Q: What does r²SCAN give for hexagonal Al1 In1 N6 Sr6 in P-6 (remark: doubtful: it includes the strain energy of another functional's geometry)?
A: The energy of mixing from Sr3AlN3 and Sr3InN3 in the P63/m structure is 5.874 meV/atom.